{"compound": "MgZn2", "space_group": "C2/c", "system": "(001) surface, 9.7 Å film", "method": "DFT-LDA", "electron work function [eV]": 4.0}
{"compound": "rock-salt neptunium arsenide", "system": "(001) surface, 14.3 Å film", "method": "PBEsol+SOC", "electron work function [eV]": 3.6}